Computed values

Calculations on the reaction C2* → 2 C* on Ru/Si-terminated CsCl-type RuSi(110) precovered with 12.3 Si per nm² (0.97 nm² cell) with rev-vdW-DF2 (remark: this method missed its lab check on clean surfaces' barriers; the saddle has no imaginary mode on a rigid slab) yield a reverse activation barrier from the separately adsorbed products of 1.36 eV.
Calculations on the reaction Si3H8* → SiH3SiH2* + SiH3* on Si-terminated Mo3Si(110) precovered with 14.8 F per nm² (1.35 nm² cell) with r²SCAN+rVV10//rev-vdW-DF2 (remark: the same calculation in rev-vdW-DF2 missed its lab check on clean surfaces' barriers; the surface itself rearranges; the layer rearranges into a higher form than its reference, and a lower one may exist; the layer rearranges into a lower form than its reference; the layer has a lower arrangement that the search missed; counts from the reactant's rearranged layer; the top may be too high, as its layer is in a higher form than the reactant's; may include a further rebuilding of the surface; the barrier may be too low, as DFT didn't follow the whole path; an earlier saddle may be higher) yield a reverse activation barrier from the separately adsorbed products of 3.27 eV.
With r²SCAN+rVV10//rev-vdW-DF2, we obtain for the reaction Si2H6* → 2 SiH3* on Ru(10-15) precovered with 2.4 Me-amd per nm² (1.69 nm² cell, Me-amd: N,N'-dimethylacetamidinate) (remark: the same calculation in rev-vdW-DF2 missed its lab check on clean surfaces' barriers; an adsorbed state may be short-lived; the barrier may be far too high, as the path may not begin at the reactant's lowest pose; only an estimate, as no saddle converged) a reverse activation barrier from the separately adsorbed products of 1.21 eV.
With r²SCAN+rVV10//rev-vdW-DF2, we obtain for the surface reaction H₂* + F* ⟶ HF* + H* over mixed Al–Rh-terminated RhAl(110) with 9.9 nm⁻² of preadsorbed F (surface cell area 1.01 nm²) (remark: the same calculation in rev-vdW-DF2 missed its lab check on clean surfaces' barriers; the surface itself rearranges; the layer rearranges into a lower form than its reference; the layer has a lower arrangement that the search missed; the barrier may be too high, as the path starts above the reactants' lowest state; the search may have missed a lower arrangement of the layer; may include a further rebuilding of the surface; only an estimate, as no saddle converged) a reverse activation barrier from the separately adsorbed products of 0.99 eV.
With RPBE//rev-vdW-DF2, we obtain for Si₃H₈* dissociation to SiH₃SiHSiH₃* and H* on the Ni/Si-terminated NiSi(111) surface at a preadsorbed CO coverage of 8.6 nm⁻² (surface cell area 1.16 nm²) (remark: the surface itself rearranges; the layer rearranges into a higher form than its reference, and a lower one may exist; the barrier may be too high, as the path starts above the reactants' lowest state) a reverse activation barrier from the separately adsorbed products of 1.91 eV.
With RPBE//rev-vdW-DF2, we obtain for the reaction N(CH3)2* → CH3NCH2* + H* on Si-terminated NbSi2(10-12) precovered with 5.9 N per nm² (1.53 nm² cell) (remark: the surface itself rearranges; the layer rearranges into a lower form than its reference; the layer has a lower arrangement that the search missed; the barrier may be too low, as DFT didn't follow the whole path) a reverse activation barrier from the separately adsorbed products of 0.98 eV.
Calculations on the reaction HCOOH* + F* → HCOO* + HF* on Rh(111) precovered with 9.9 F per nm² (surface cell area 1.01 nm²) with rev-vdW-DF2 (remark: this method missed its lab check on clean surfaces' barriers; an adsorbed state may be short-lived; only an estimate, as no saddle converged) yield a reverse activation barrier from the separately adsorbed products of 1.31 eV.
Calculations on SiH₃CH₃(ads) → CH₃(ads) + SiH₃(ads) on Si-terminated TiSi₂(111) (C54 phase) precovered with 17.6×10¹⁴ Ti atoms/cm² (surface cell area 1.36 nm²) with r²SCAN+rVV10//rev-vdW-DF2 (remark: the same calculation in rev-vdW-DF2 missed its lab check on clean surfaces' barriers; the program warned about an electronic state; an adsorbed state may be short-lived; the barrier may be far too high, as the path may not begin at the reactant's lowest pose; the path may rise further; only an estimate, as no saddle converged; further bonds break past the saddle) yield a reverse activation barrier from the separately adsorbed products of 2.24 eV.